Calculated properties

formula & symmetry & case & method & CBM effective mass [m_e] \\
\hline
orthorhombic Ba3HfTi2O9 & Amm2 & ε_[001] = +2%, uniaxial & rSCAN & 1.00 \\